Within a mean-field microkinetic model on optB88-vdW//rev-vdW-DF2 (worse than guessing on published processes), thermal ALD of Al3Ti on Al-terminated Al3Ti(110) from TiCpCl3, then AlI3, then H2 (doses: 10 Pa for 2 s then 100 Pa for 10 s then 100 Pa for 10 s, with 5 s purges) (remark: this model missed its lab check; the model has no sink for the precursor's carbon, so any that stays limits growth; no growth of Al3Ti, with solid TiC favoured; that may be false, as this functional puts deposition too far uphill) is found to have a net Al growth per cycle (200 °C) of -0.023 atoms/nm² and a net Ti growth per cycle (200 °C) of -0.0077 atoms/nm².

Within DFT-r2SCAN, O vacancy with added F near the amorphous HfO2/amorphous InGaZn4O7 interface (in the amorphous HfO2, 0.2 Å away from interface 1) (remark: one site in one model; shallow levels aren't counted) is found to have a stable charge across the gap of amorphous InGaZn4O7 of 1 e.

Within transition-state theory on ωB97M-V//r2SCAN+rVV10, the reaction C6H4N3* + H2O → benzotriazole + OH* at a full inhibitor layer of benzotriazole (bound by benzotriazole + OH* → C6H4N3* + H2O; 2.1 per nm²) on a-SiO2 (4.1 OH/nm²) (supercell area 1.45 nm², p_gas = 10 Pa) (remark: r2SCAN+rVV10 missed its lab check on layers' densities and losses; a higher saddle may lie on the way; one patch of a glass that a learned potential made; the slab has a lower form) is found to have a Arrhenius activation energy of the reaction from the adsorbed state (250 °C) of 0.68 eV, a log10 of the rate constant of the reaction from the adsorbed state in s⁻¹ (250 °C) of 6.1, a log10 of the reverse rate constant in s⁻¹ (250 °C) of 1.4 and a log10 of the reaction probability per collision (250 °C) of -5.0.

Within RPBE, a single Cu self-diffusion hop by the vacancy mechanism in Cu2Al3 (P-3m1) (jump vector (1, 1, 0) in fractional coordinates, jump length 4.1 Å) (remark: not checked against measurements; the jump passes through an intermediate minimum) is found to have an energy barrier of 1.55 eV.